First-principles data

DFT-r2SCAN gives a Ga atom (bonded to 5 O; to 6 O without the defect; 2.17 Å from the defect) at an O vacancy (charge +2; the missing O was bonded to 3 Ga; nearest metals Ga at 1.7 Å, Ga at 2.1 Å, Ga at 2.2 Å, Ga at 2.4 Å and Ga at 3.2 Å) in a-InGaO (In:Ga = 1:5) (remark: such values missed their lab check; a learned potential made the glass) a quadrupole coupling C_Q of ⁷¹Ga of 21.9 MHz and a field-gradient asymmetry η of 0.34.
HSE06 on r2SCAN geometries predicts that a Ga atom (bonded to 4 O; 2.95 Å from the defect) at an O vacancy holding two H (charge 0; as two H on metals; the missing O was bonded to 1 In, 2 Ga and 1 Zn; nearest metals Zn at 1.9 Å, Ga at 2.0 Å, In at 2.2 Å, Ga at 3.0 Å and Ga at 3.2 Å) in amorphous mixed oxide of indium, gallium and zinc in the atomic proportions 1:2:1 (remark: such values missed their lab check; a learned potential made the glass; includes a lasting rearrangement of the glass) has a quadrupole coupling C_Q of ⁷¹Ga of 18.6 MHz.
DFT-r2SCAN predicts that a Ga atom (bonded to 4 O; 3.72 Å from the defect) at an O vacancy holding one H (charge +1; as H on metal; the missing O was bonded to 2 In, 1 Ga and 1 Zn; nearest metals In at 2.1 Å, In at 2.3 Å, Ga at 2.3 Å, Zn at 3.0 Å and Zn at 3.4 Å) in amorphous mixed oxide of indium, gallium and zinc in the atomic proportions 2:1:3 (remark: such values missed their lab check; a learned potential made the glass) has a quadrupole coupling C_Q of ⁷¹Ga of -19.5 MHz and a field-gradient asymmetry η of 0.20.
HSE06 on r2SCAN geometries predicts that a Ga atom (bonded to 4 O at 1.82 to 1.94 Å) in amorphous mixed oxide of indium, gallium and zinc in the atomic proportions 2:1:1 (no defects, quench #2) (remark: such values missed their lab check; a learned potential made the glass) has a quadrupole coupling C_Q of ⁷¹Ga of 19.0 MHz.